Calculated properties

Q: What does r2SCAN+rVV10 give for a vacuum-separated HfO₂ (010) slab containing 6 cation planes and constructed from the non-centrosymmetric orthorhombic structure (space group Pca2_1) (biaxially strained by +1.5%, bare surfaces, polar axis [001]) (remark: the same calculation in HSE06 missed its lab check; it may have no barrier to the lower form; only metastable; the k-mesh can miss a band edge)?
A: The ionisation energy (from the bulk band edge, mean of both faces) is 7.95 eV.

Q: What does RPBE//rev-vdW-DF2 give for the reaction Ti(NH3)F4* → TiF4* + NH3* on N/Ti-terminated TiN(100) (remark: this method puts whole depositions too far uphill)?
A: The reaction energy (each species adsorbed separately) is 0.36 eV.

Q: What does LAK on r2SCAN geometries give for an H atom (neighbours Ga at 2.09 Å (which has 3 O); nearest O at 2.67 and 2.75 Å; H at 0.774 Å) at an O vacancy holding two H (charge +1; as H2; the missing O was bonded to 2 In and 1 Ga; nearest metals In at 2.1 Å, Ga at 2.3 Å, In at 3.0 Å, Ga at 3.7 Å and Ga at 3.8 Å) in amorphous-phase InGaZnO₄ (remark: a learned potential made the glass; it may ionize in a larger cell; this form is never the stable one in HSE06)?
A: The net s spin on the atom (in its PAW sphere) is -0.003 electrons.

Q: What does r2SCAN+rVV10//PBE0-D3(BJ) give for the gas-phase reaction Si2Cl6 → 2 SiCl3 (remark: not checked against measurements)?
A: The reaction enthalpy at 298 K is 289.9 kJ/mol.